Simulation summary

Q: What does r2SCAN on HSE06 geometries give for Ge substituting for Si adjacent to N substituting for O in α-quartz SiO$_{2}$ (charge +1, spin 1, about C1 symmetry, nucleus: O with 1 Si at 1.63 Å and 1 Ge at 1.70 Å, 2.89 Å from the atom with the most spin) (remark: in a test radical the isotropic part was over 25% off the all-electron value)?
A: The isotropic part of the ¹⁷O hyperfine tensor is -0.04 MHz and the ¹⁷O dipolar hyperfine coupling T (A∥ = a$_{iso}$ + 2T) is -2.29 MHz.

Task: estimate the r2SCAN on HSE06 geometries result for Co substituting for Hf in monoclinic HfO$_{2}$ (charge -2, spin 3/2, about C1 symmetry, nucleus: O with 3 Hf at 2.09 to 2.20 Å and 1 Co at 2.27 Å, 2.27 Å from the atom with the most spin) (remark: in a test radical the isotropic part was over 25% off the all-electron value).
Answer: isotropic part of the ¹⁷O hyperfine tensor -9.87 MHz and ¹⁷O dipolar hyperfine coupling T (A∥ = a$_{iso}$ + 2T) -2.66 MHz